Compound  Space group  Theory  Result
F₂I₂SrYb  P4mm, No. 99  r2SCAN+rVV10 shifted to the HSE06 gap  optical absorption edge at 1 μm⁻¹ (direct transitions only) 3.59 eV; calculated energy difference ΔE (absorption onset minus band gap) 0.33 eV; optical absorption edge at 10 μm⁻¹ (direct transitions only) 4.25 eV; 589 nm absorption coefficient due to k-conserving transitions 0.00 per μm; photovoltaic efficiency limit of a 0.5 μm film from direct optical transitions 1.2 %
As₂KRhRu  I4̄m2, No. 119  r²SCAN  electronic density of states at the Fermi level N(EF) 0.27 per eV per atom
PaRb₃Se₆Tl₂  C2/m, No. 12  r2SCAN+rVV10  formation energy per atom -1.14 eV/atom
Pd₃PtTi₄  Pmmm, No. 47  r²SCAN  magnetic moment 0.35 Bohr magnetons per atom